## γ-TiAl (P4/mmm)
SCAN results
electronic density of states near the Fermi level (within about 0.2 eV): 0.778 states/eV per atom
mean Fermi velocity ⟨v$_F$⟩: 4.099 10⁵ m/s

## Cu$_2$Si (Cmcm)
r²SCAN+rVV10 results
electronic density of states near the Fermi level (within about 0.2 eV): 0.187 states/eV per atom
direction-averaged Drude plasma frequency: 5.525 eV
orientation-averaged ρλ product: 15.23 10⁻¹⁶ Ω m²
energy per atom referenced to the P-62m structure: -9.24 meV atom⁻¹

## HfGe2 (Cmcm), -1.5% biaxial strain in the (010) plane
vdW-DF3-opt1 results
electronic density of states near the Fermi level (within about 0.2 eV): 0.267 states/eV per atom
strain-induced change in total energy: 6.525 meV atom⁻¹
direction-averaged in-plane stress σ$_{ip}$ (positive for tension): -3.854 GPa

## tetragonal YC2 (I4/mmm), -2% uniaxial strain along [110]
GGA-PBEsol results
electronic density of states near the Fermi level (within about 0.2 eV): 0.252 states/eV per atom
mean Fermi velocity ⟨v$_F$⟩: 9.334 10⁵ m/s
strain-induced change in total energy: 3.999 meV atom⁻¹
tension-positive uniaxial stress: -4.939 GPa

## Sc$_2$Se$_3$ (C2/c), in the unit cell of Sc$_2$S$_3$
DFT-LDA results
electronic density of states near the Fermi level (within about 0.2 eV): 0.068 states/eV per atom

## LaCuP (P63/mmc)
TM results
remark: doubtful: the average over energy may be far from the value at the Fermi level itself, and can even change the other way
electronic density of states near the Fermi level (within about 0.2 eV): 0.775 states/eV per atom

## AgIn3 (P4/mmm)
r2SCAN meta-GGA results
remark: doubtful
electronic density of states near the Fermi level (within about 0.2 eV): 0.333 states/eV per atom

## β-Sn (I4$_1$/amd), -3% uniaxial strain parallel to [110]
r²SCAN-L results
electronic density of states near the Fermi level (within about 0.2 eV): 0.467 states/eV per atom
mean Fermi velocity ⟨v$_F$⟩: 12.38 10⁵ m/s

## Ti$_4$Ag$_3$Hg (I4/mmm)
r2SCAN meta-GGA results
electronic density of states near the Fermi level (within about 0.2 eV): 1.183 states/eV per atom

## ZrVAl2 (I4/mmm)
OFR2 results
electronic density of states near the Fermi level (within about 0.2 eV): 0.561 states/eV per atom
mean Fermi velocity ⟨v$_F$⟩: 4.066 10⁵ m/s

## WRu$_3$C$_4$ (R3m)
r2SCAN meta-GGA results
electronic density of states near the Fermi level (within about 0.2 eV): 0.438 states/eV per atom

## FePd$_5$ (P-62m)
DFT-LDA results
electronic density of states near the Fermi level (within about 0.2 eV): 0.834 states/eV per atom
spin polarization P close to the Fermi level: -39.35 %
maximum local spin moment: 3.171 μ_B